First-principles data

At the WC level, the calcium magnesium aluminum carbide Ca₂MgAl₆C₆ (#162) (remark: doubtful: it includes the strain energy of another functional's geometry) shows a formation energy of -0.21 eV per atom.

At the PET-MAD-S 1.6 (machine-learned potential) level, the titanium nitride Ti₃N (#167) shows a formation energy of -1.09 eV per atom.

According to PET-OMAD-S (machine-learned potential), the barium copper hafnium telluride BaCu₂HfTe₄ (#23) has a formation energy of -0.57 eV per atom.

As measured, MgH2 (rutile, P42/mnm) has a formation enthalpy of -75.3 kJ/mol, or -0.26 eV/atom. According to SCAN, magnesium hydride (#62) (remark: doubtful: it includes the strain energy of another functional's geometry) has a formation energy of -0.19 eV per atom.

At the LDA level, Mg₃GeC₂N₆ (#12) (remark: doubtful: it includes the strain energy of another functional's geometry) shows a formation energy of -0.63 eV per atom.

At the LAK level, the gold gallium telluride AuGaTe₂ (#122) shows a formation energy of -0.33 eV per atom.

According to BLYP, intermetallic LaZn₂Ga₃ (#191) has a formation energy of -0.25 eV per atom.

According to GGA-PBEsol, NiSbO₂ (#20) has a formation energy of -0.83 eV per atom.

According to GGA-PBEsol, Ag5ScF8 (C2/m) has a formation energy of -1.71 eV per atom.

According to AM05, the indium gallium antimonide InGa₆Sb₇ (#160) (remark: doubtful: it includes the strain energy of another functional's geometry) has a formation energy of -0.12 eV per atom.

According to PET-MAD-S 1.6 (machine-learned potential), W2Mo2Si7Ge (I4mm) has a formation energy of -0.33 eV per atom.

At the r²SCAN level, Nb3VNi8 (Immm) shows a formation energy of -0.21 eV per atom.

According to HSE, the indium gallium antimonide In₃GaSb₄ (#121) (remark: doubtful: it includes the strain energy of another functional's geometry) has a formation energy of -0.23 eV per atom.

At the SCAN level, Mg3Ga (Pm-3m) shows a formation energy of -0.10 eV per atom.

At the GGA-PBEsol level, defect chalcopyrite mercury indium selenide shows a formation energy of -0.43 eV per atom.

As measured, FeAl2 (P-1) has a formation enthalpy of -81.46 kJ/mol (298 K). According to LDA, intermetallic FeAl₂ (#70) has a formation energy of -0.41 eV per atom.

At the LDA level, the scandium zinc antimonide ScZn₂Sb (#139) shows a formation energy of -0.31 eV per atom.

According to SCAN, intermetallic Ru₇Al (#225) (remark: doubtful: it includes the strain energy of another functional's geometry) has a formation energy of 0.02 eV per atom.

According to r2SCAN+D4, the strontium oxide SrO₃ (#41) has a formation energy of -1.55 eV per atom.

At the MS2 level, BaPtGa (P63/mmc) shows a formation energy of -0.68 eV per atom.

At the HSE level, CaYSi2 (Amm2) (remark: doubtful: it includes the strain energy of another functional's geometry) shows a formation energy of -0.69 eV per atom.

At the HSE level, TlCdInI₂Br₄ (#5) shows a formation energy of -0.93 eV per atom.

According to PBEsol+D3, intermetallic Sr₂MgBi₂ (#36) (remark: doubtful: it includes the strain energy of another functional's geometry) has a formation energy of -0.83 eV per atom.

According to HSE, the lithium strontium lead antimonide Li₂SrPbSb₂ (#164) has a formation energy of -0.72 eV per atom.